[DFT-HSE06] Au2Ag (I4/mmm), (001) surface plane, film thickness 12.3 Å: calculated band gap = 0.00 eV
[HISS+SOC] ZrTeS4 (P2/m), 2D slab, thickness of 2 layers (remark: doubtful: the k-points may have missed a band edge, or a crossing of bands): calculated band gap = 1.79 eV
[DFT-PBEsol] PuIn (P4/mmm), (101) surface plane, film thickness 10.5 Å: calculated band gap = 0.00 eV
[DFT-PBEsol] Mg2Ag4SnGeSe8 (C2): calculated band gap = 0.29 eV
[DFT-HSE06] ZrAuGe2 (P4/nmm), (101) surface plane, film thickness 14.4 Å: calculated band gap = 0.00 eV
[DFT-PBEsol] Ge5S2Se2Te (Cm), (010) surface plane, film thickness 5.9 Å: calculated band gap = 0.51 eV
[vdW-DF3-opt2] yttrium(III) telluride (Y2Te3) (Fddd), (001) surface plane, film thickness 6.4 Å: calculated band gap = 1.06 eV
[DFT-PBEsol] Sr3MgIn2 (P4/mmm): calculated band gap = 0.00 eV
[DFT-HSE06] Ca4SnTe5 (I4/mmm): calculated band gap = 1.16 eV
[DFT-HSE06] Ba3AlO (Pm-3m): calculated band gap = 0.00 eV
[SOGGA] SrSn2Ge2, (11-20) thin film, ≈10-Å-thick layer with the outermost Sn substituted by In, indices in the ordered crystal's lattice basis: calculated band gap = 0.00 eV
[vdW-DF-cx] Y2Co2Ga (C2/c): calculated band gap = 0.00 eV
[HISS] Ca2Cu2Ga, (100) thin film, around 8 angstroms thick, outermost calcium swapped out for cadmium: calculated band gap = 0.00 eV
[LDA (VWN)] manganese disilicide (MnSi2) (I4/mmm), (001) surface plane, film thickness 3.7 Å: calculated band gap = 0.00 eV
[DFT-HSE06] TaSn2 (I4/mcm): calculated band gap = 0.00 eV
[DFT (LDA)] Pd2Se3 (R-3c): calculated band gap = 0.00 eV
[TASK] GaAlN2 (Pna2_1): calculated band gap = 4.40 eV
[HSEsol] Cd2Hg2ZnS5 (I-4m2), (100) surface plane, film thickness 8.1 Å: calculated band gap = 2.07 eV
[GW (G₀W₀@r2SCAN)] MgBi2O6 (P4_2/mnm), (001) surface plane, film thickness 9.8 Å: calculated band gap = 2.40 eV [experiment: bulk MgBi2O6 (P42/mnm): optical gap 1.61 eV (diffuse reflectance)]
[DFT-HSE06] YScCSe (R3m), (11-20) surface plane, film thickness 3.6 Å: calculated band gap = 1.99 eV
[M08-HX] SrPbTe2 (P-31m): calculated band gap = 3.59 eV
[HLE16] Rb2NiSb2, (100) thin film, ≈7-Å-thick layer with the outermost Sb substituted by Bi, indices in the ordered crystal's lattice basis: calculated band gap = 0.59 eV
[r2SCAN+SOC] Ca8Rh (Fm-3m): calculated band gap = 0.00 eV
[HSEsol] Sc2TaNbGe2 (P-4m2), (001) surface, 14.7 Å film: calculated band gap = 0.00 eV